Formula & Symmetry & System & Theory & Remark & Result \\
\hline
O interstitial near SiO$_{2}$ on polar-face 4H-SiC & - & 0.6 Å into the amorphous SiO2 from interface 2, the C face, (000-1), of 4H-SiC against SiO2, bonded to 1 C + 2 Si at charge +2, bonded to 2 Si at charge -2 & r2SCAN & one site in one model; its depth differs with its charge; the same calculation in HSE06 missed its lab check & spacing of the (q/q−1) and (q+1/q) charge transition levels, U_eff = ε(q/q−1) − ε(q+1/q), at q = +1 -1.29 eV \\
non-crystalline Ru$_{24}$W$_{36}$C$_{40}$ & - & melt-quenched, atoms at rest & PBEsol + Kubo-Greenwood & the same calculation in r2SCAN missed its lab check on glasses; some light atoms bonded to each other; not fully relaxed; a learned potential made the glass & residual resistivity ρ$_{0}$ 170 micro-ohm cm \\
reaction Al(N(CH3)2)2(Cp)* → Al(N(CH3)2)(Cp)* + N(CH3)2* on Al/Cu-terminated θ-CuAl2(101) & - & - & optB88-vdW//rev-vdW-DF2 & the same calculation in rev-vdW-DF2 missed its lab check & apparent activation barrier, referenced to the gas-phase reactant -2.05 eV \\
amorphous gallium zinc oxide with an atomic Ga:Zn ratio of 1:1 & - & Zn atom (bonded to 4 O; 3.92 Å from the defect) at an O vacancy holding one H (charge -1; as H on metal; the missing O was bonded to 1 Ga and 3 Zn; nearest metals Zn at 1.7 Å, Zn at 1.9 Å, Ga at 2.2 Å, Zn at 2.6 Å and Ga at 3.2 Å) & r2SCAN & such values missed their lab check; a learned potential made the glass; metals trap two of the electrons & ⁶⁷Zn NMR quadrupolar coupling parameter C_Q 28.8 MHz; EFG asymmetry parameter η 0.30 \\
monoclinic hafnium oxide & - & Rh$_{\mathrm{i}}$, charge 0, spin 1/2, about C1 symmetry, nucleus: Hf with 7 O at 2.04 to 2.24 Å, 4.05 Å from the atom with the most spin & DD-PBE0 on HSE06 geometries & hardly checked against measurements for such a metal; this charge is never the stable one; the isotropic part lacks core polarization & ¹⁷⁷Hf isotropic hyperfine parameter a$_{iso}$ 6.14 MHz; dipolar ¹⁷⁷Hf hyperfine coupling constant T (A∥ = a$_{iso}$ + 2T) 0.82 MHz \\
hydroxylated α-Al2O3(0001), with 15.3 bridging OH per nm² & - & band of the Al-O stretch of OH bonded to two Al (one mode per cell) at the reacting site after the step O-H* + O-SiMe2(NMe2)* → (O)2SiMe2* + HNMe2 (earlier: SiMe2(NMe2)2 binds at O-H and loses NMe2 as HNMe2), 1.4 nm² cell & rev-vdW-DF2 & not checked against measurements; the product may have lower forms; less sure, as it couples to atoms that were held & IR band intensity per simulation cell (electric field along the surface normal) 17 km/mol \\
reaction cyclo[CCHCHCHCHCHCHCH]* → CHCHCHCHCHCCHCH* on Al/Cu-terminated η2-CuAl(001) (axes b < c < a) & - & - & rev-vdW-DF2 & - & d$_{TS}$(C–C) of the breaking bond 2.17 angstrom; abs(ν$_{imag}$) at the TS, rigid slab 328 1/cm; net charge on the adsorbate at the saddle point (Bader partitioning) -2.09 e; ΔE$_{ZPE}$‡ for the forward reaction -0.08 eV \\
In-Ga-Zn oxide (amorphous, 1:2:1 metal atomic ratio) & - & O atom (bonded to 2 In and 2 Zn; 3.00 Å from the defect) at interstitial H (charge +1; as a hydroxyl; nearest metals Ga at 2.5 Å, Zn at 2.5 Å, Zn at 2.6 Å, In at 2.8 Å and Ga at 3.0 Å) & HSE06 on r²SCAN geometries & such values missed their lab check; a learned potential made the glass; the sign means little, as η is near 1 & ¹⁷O NMR quadrupolar coupling parameter C_Q -2.62 MHz \\
Ir(111), with a quarter layer of O in fcc hollows (2×2) & - & N atom (bonded to H, and to 3 Ir of the surface) of intact adsorbed NH, coverage 0.98 per nm² & r²SCAN+rVV10 & - & bond length d(N-H) 1.02 angstrom; shortest N–Ir bond length to the surface 1.99 angstrom; N-Ir bond length to surface (max) 2.01 angstrom; height z (z = 0 at the top heavy atom of the adsorbate-free surface) 0.1 angstrom \\
3C-silicon carbide & - & Ni$_{\mathrm{Si}}$, charge -1, 3 unpaired electrons & HSE06 (partly with r²SCAN force constants) + T-matrix & not checked against measurements; the defect's scattering is probably a little low; a charged defect's resonance can depend on the cell's size; leaves out scattering by the defect's spin or reorientation; from a small supercell, whose images affect the defect strongly & lowest-lying phonon scattering resonance frequency, phase-shift derived, sharp or broad 6.3 THz \\
β-Si$_{3}$N$_{4}$(0001) with NH$_{2}$ and NH coverages of 6.0 and 6.0 nm⁻² & - & band of the symmetric N-H stretch of NH2 bonded to Si (one mode per cell) at the reacting site after the step N-H* + HfI4 → N-HfI3* + HI, 1.5 nm² cell & PBEsol & such values missed their lab check in r2SCAN+rVV10; the product may have lower forms & harmonic wavenumber 3413 1/cm \\
initially clean GaAs(110) after adsorption of 22.2 F atoms per nm² & - & reaction 1/2 F2(g) → F(surface), 1.35 nm² cell & HSE06//r²SCAN+rVV10 & r2SCAN+rVV10 missed its lab check on metals; a rebuilt layer, which a real surface needn't reach & cumulative average reaction energy up to this coverage, starting from zero -3.22 eV; mean differential reaction energy over the coverage step from 17.7 per nm² to this coverage -3.05 eV \\
amorphous indium gallium oxide with an atomic In:Ga ratio of 1:5 & - & In atom (neighbours O at 2.11, 2.14, 2.16, 2.24, 2.34 and 2.36 Å; nearest metal Ga at 3.14 Å; 3.28 Å from the defect) at interstitial H (charge +1; as a hydroxyl; nearest metals Ga at 2.3 Å, Ga at 2.5 Å, In at 2.8 Å, Ga at 2.8 Å and In at 3.3 Å) & r2SCAN & such values missed their lab check, which had only other elements; a learned potential made the glass; includes a lasting rearrangement of the glass & nuclear quadrupole interaction constant C_Q(¹¹⁵In) 248 MHz; EFG asymmetry parameter η 0.76 \\
Zn2SnO4 (P4122) with Ga on 3.12% of the Zn sites (7.7×10²⁰ cm⁻³) & - & periodic array of neutral dopants, site beside 6 O, at the undoped r2SCAN lattice, site symmetry 2, no spin-orbit coupling & TASK on r²SCAN geometries & not checked against measurements; another form is close in energy, and other methods may prefer it & electron–dopant scattering potential (rms matrix element × cell volume) for states 0.63 Å⁻¹ apart and 1.11 eV from the band edge 54 eV Å³ \\
zinc blende gallium phosphide & F-43m, cubic & Pt$_{\mathrm{Ga}}$, charge +1, spin 1, about Cs symmetry, nucleus: P with 4 Ga at 2.36 to 2.37 Å, 5.93 Å from the atom with the most spin, mean of 3 alike & HSE06 & the ground state is unsure & Voronoi spin population of the atom 0.025 electrons; s-projected spin magnetization within the atom's PAW sphere 0.002 electrons; net p-electron spin within the atom's projector augmented-wave sphere 0.014 electrons \\
hydroxylated (-111) surface of monoclinic ZrO$_{2}$ with 4.5 bridging OH groups per nm² & - & N atom (bonded to 2 C and Si) of intact adsorbed SiH(NMe2)3, coverage 0.75 per nm² & PBEsol ΔSCF on r²SCAN+rVV10 geometries & its lab check passed, but had no case like this; a bond of the surface opens & BE(N 1s) relative to E$_{vac}$ of the surface prior to adsorption (single-line experimental calibration) 403.95 eV \\
HfZrO4 & Pc & La on Hf's site next to a vacancy of O, polar orthorhombic phase, Hf and Zr in alternate (001) planes, charge +2, spin 1/2, on the O site with 2 Hf and 1 Zr at a mean 2.11 Å, about C1 symmetry, nucleus: O with 2 Hf at 2.14 to 2.20 Å, 1 Zr at 2.28 Å and 1 O at 2.33 Å, with the most spin & DD-PBE0 on HSE06 geometries & the defect's images may have set the spin's place & ¹⁷O isotropic hyperfine coupling constant -48.9 MHz; electron–nuclear dipolar coupling constant T for ¹⁷O (A∥ = A$_{iso}$ + 2T) -96.8 MHz; C$_{Q}$(¹⁷O) -9.73 MHz; Voronoi spin population of the atom 0.615 electrons \\
La/P co-substituted Pca2₁ Hf$_{0.5}$Zr$_{0.5}$O$_{2}$ (La on 3.12% of cation sites, P on 3.12% of cation sites) & - & stress-free, one quasi-random Hf15Zr15LaPO64 cell & HSE06 & not checked against measurements & cell length a 5.282 angstrom; lattice parameter b 5.061 angstrom; lattice constant c 5.110 angstrom \\
Al$_{7}$BN$_{8}$ & Cm, monoclinic & K$_{\mathrm{B}}$, an ordered alloy & HSE06 & the host's gap may be too narrow & (+1/+3) level relative to the valence band maximum 0.44 eV; (+1/+3) level's depth below the conduction band minimum 4.61 eV; (0/+1) level relative to the valence band maximum 0.75 eV; (0/+1) level's depth below the conduction band minimum 4.29 eV; (-1/0) level relative to the valence band maximum 1.12 eV; (-1/0) level's depth below the conduction band minimum 3.93 eV \\
excess Ni atom in non-crystalline Si$_{4}$O$_{5}$N$_{2}$ & - & Fermi level at mid-gap & HSE06 on r²SCAN geometries & not checked against measurements; a learned potential made the glass & energetically favoured charge state 1 e \\
OH on fluorinated hex-La$_{2}$O$_{3}$(0001), 15.0 F per nm² & - & coverage 0.83 per nm², intact & r²SCAN+rVV10 & one of several forms of this termination; the surface is metastable, as it has a lower form; a bond of the surface opens & surface deformation energy 2.61 eV; E(adsorbate in adsorbed geometry) − E(relaxed free adsorbate) 0.01 eV; interaction term of the adsorption energy, with adsorbate and surface in their deformed geometries -4.26 eV; non-local van der Waals contribution to the adsorption energy -0.08 eV; adsorption-induced change in zero-point energy 0.13 eV; largest harmonic wavenumber of the adsorbed species 3812 1/cm \\
WN (tungsten mononitride) & Pm-3m, cubic & Nb$_{\mathrm{W}}$, rich limits set by the pure elements or spontaneous vacancies, ignoring other compounds & PBEsol on r²SCAN geometries & not checked against measurements & heat of solution of bulk niobium at the W-rich limit -0.79 eV; heat of solution of bulk niobium at the N-rich limit -1.88 eV \\
C54 TiSi$_{2}$ with Mg substituted on Si sites at the (113) twin boundary & - & substituting on the most compressed Si site, one solute atom per 0.72 nm², with a the shortest axis and c the longest & r2SCAN & not checked against measurements & E$_{seg}$ relative to a substitutional site in bulk TiSi$_{2}$ (negative if bound) 0.39 eV \\
amorphous SiO$_{2}$ with an areal fluorine density of 4.1 atoms/nm² & - & etch step (*O)SiF3 + FNO(g) → *ONO + SiF4(g) (FNO breaking the last Si-O back bond; once the site has reacted with 2 HF), at the Si that starts bonded to F at 1.56, F at 1.57, F at 1.57 and O at 1.60 Å, whose 1.60 Å bond breaks, 1.45 nm² cell & HSE06-D3(BJ)//r²SCAN+rVV10 with a ωB97M-V cluster correction & not checked against measurements; a better way to the gas may need less; one patch of a glass that a learned potential made; one site of one small amorphous model; the surface is metastable, as it has a lower form & E$_{des}$ of the gaseous product 0.14 eV \\
GaN (wurtzite), Zn content 8.33% and Hf content 8.33% of cation sites & - & (0001) film at +2% biaxial strain, one quasi-random Ga40Zn4Hf4N48 cell & r²SCAN+rVV10 & not checked against measurements & static dielectric constant perpendicular to c at fixed strain 10.75; static dielectric tensor component ε$_{33}$ at fixed strain 13.32 \\
CH$_{3}$OH* → CH$_{2}$OH* + H* on Ru(0001) with 1.3 1,5-cyclooctadiene molecules per nm² preadsorbed & - & 1.59 nm² cell, cod: 1,5-cyclooctadiene & r²SCAN+rVV10//rev-vdW-DF2 & not checked against measurements & reaction energy relative to isolated adsorbed species, without coadsorbate interactions -0.36 eV \\
amorphous In-Zn oxide (In:Zn = 5:1) & - & O atom (bonded to 3 In and 1 Zn at 2.04 to 2.22 Å), defect-free, quenched sample 5 & r2SCAN & such values missed their lab check; a learned potential made the glass; the sign means little, as η is near 1 & ¹⁷O NMR quadrupolar coupling parameter C_Q 2.31 MHz; EFG asymmetry parameter η 0.97 \\
aqueous conversion of [RuO3(C2H5NO2)(H2O)] (trigonal bipyramidal, triplet, ligand bound by 1 amine N, protonated at carboxyl O) to [RuO2(C2H5NO2)(OH)2] (trigonal bipyramidal, singlet, ligand bound by 1 carboxyl O, protonated at amine N) & - & balanced by liquid water; ligand, in any protonation state: glycinate & LC-ωPBE-D3(BJ)/SMD//B3LYP-D4 with no outer waters & not checked against measurements & standard Gibbs energy difference (products − reactants) at 25 °C 9.4 kJ/mol \\
nickel at the coincidence-lattice interface of rhodium (111) with the tantalum-terminated (0001) face of WC-type TaN & - & most stable site, one solute atom per 1.00 nm², matched at 16:13 surface cells, rotated by 13.9°, TaN strained by 1.5% and 1.5% & r2SCAN & an idealized interface, with no sites tried inside the TaN & distance from the Ni solute to the nearest Ta atom 2.45 angstrom; distance from the Ni solute to the nearest Rh atom 2.54 angstrom; Bader partial charge of the Ni impurity atom -0.06 e; Hirshfeld magnetic moment of the Ni solute 0.00 μB; Voronoi cell volume of the Ni solute 13.4 Å³ \\
diamond cubic silicon & - & Au$_{\mathrm{Si}}$–Mn$_{\mathrm{i}}$ center, net spin 4 μB at charge 0 and 5 μB at charge -1 & HISS & from an extrapolated curve; such barriers missed their lab check, and real ones can be far lower & classical h⁺ capture barrier (CCD curve crossing, q$_{initial}$ = -1) 1.83 eV \\
Al3Ni & Pnma & rearranged defect that replaces one Al with N & RPBE + defect scattering theory & not checked against measurements & direction-averaged residual resistivity per atomic percent in the dilute limit 51.0 μΩ cm per at.% \\
RhSi (rhodium silicide) & Pnma, orthorhombic & vacancy-mediated Sc diffusion, on Rh's site, paired with a vacancy of Rh, axes b < a < c & optB86b-vdW on r²SCAN geometries & not checked against measurements; an upper bound; activation energies built on it missed their lab check & migration energy along [010] 2.96 eV; upper bound on the migration barrier within the (001) plane 2.96 eV; upper bound on the migration barrier for three-dimensional diffusion 3.49 eV; energy of the highest solute–vacancy exchange transition state above the lowest-energy solute–vacancy pair 1.63 eV \\